Calculated properties

1. Mg2VRh5B2 (P4/mbm): DFT-r2SCAN incompressibility 207 GPa
2. C10H12La2O16 (P21/c): r2SCAN+rVV10 shifted to the HSE06 gap optical absorption edge at 1 μm⁻¹ (direct transitions only) 5.88 eV, calculated offset of the absorption onset above the band gap 0.35 eV, optical absorption edge at 10 μm⁻¹ (direct transitions only) 6.48 eV, direct contribution to the absorption coefficient at 589 nm 0.00 per μm, η_max of an ideal 0.5 μm thick solar cell (direct transitions only) 0.0 %
3. Ca4Pt2Ag (R-3m): DFT-r2SCAN calculated E_g^SOC 0.00 eV
4. Ca3Y3MnSe8 (R-3m): r2SCAN+rVV10 nearest-neighbour bond length d(Mn–Se) 2.79 Å, nearest-neighbour bond length d(Y–Se) 2.85 Å, nearest-neighbour bond length d(Ca–Se) 2.90 Å
5. AgBiCoF6 (P-31c): r2SCAN+U average Ag Bader charge 0.81 e, average Bi Bader charge 2.25 e, average Co Bader charge 1.54 e, average F Bader charge -0.77 e
6. Na3NpV2S6 (C2/m): DFT-r2SCAN mean Bader atomic volume of sodium 9.0 Å^3, mean Bader atomic volume of neptunium 18.7 Å^3, mean Bader atomic volume of vanadium 10.7 Å^3, mean Bader atomic volume of sulfur 28.4 Å^3
7. Sr2CoTiO6 (Fm-3m): r2SCAN+U C11 314 GPa, C12 120 GPa, C44 126 GPa
8. Ag2MgF8 (P21/c): DFT-r2SCAN linear pressure coefficient of E_g -54.2 meV/GPa, calculated change in band gap per unit volumetric strain 1.70 eV, calculated change in the smallest direct energy gap per unit volumetric strain 1.65 eV, K 31.3 GPa
9. ilmenite-type CoMnO3: r2SCAN+U volume per atom 9.7 Å^3/atom
10. Pr2Cr3Co14 (R-3m): DFT-r2SCAN V_zz(Cr) 4.14 ×10²¹ V/m², Cr-site field-gradient asymmetry parameter 0.94, Cr NQCC (absolute value) 15.0 MHz, highest zero-field quadrupole resonance frequency of the Cr nuclei 8.54 MHz
11. NaPuSn2Cl8 (P-1): r2SCAN+U average Na Bader charge 0.90 e, average Pu Bader charge 2.08 e, average Sn Bader charge 1.37 e, average Cl Bader charge -0.71 e
12. Ba2GaSb2 (Ibam): r2SCAN+rVV10 nearest-neighbour bond length d(Ga–Sb) 2.84 Å, nearest-neighbour bond length d(Ba–Ga) 3.39 Å